formula	case	theory	remark	ΔE_ads of the co-adsorbed reactant pair (negative if favorable) [eV]	energy of reaction for the most favourable site examined, with reactants and products at infinite separation [eV]
α-cristobalite SiO2(101) surface with 4.9 single silanols/nm²	etch step (*O)3Si(CH3) + HF(g) + H2O(g) → (*O)3SiF + CH4(g) + H2O(g) (HF replacing CH3, with H2O as the proton's relay), cell area 1.63 nm²	HSE06-D3(BJ)//r2SCAN+rVV10	not checked against measurements	-1.33	-1.36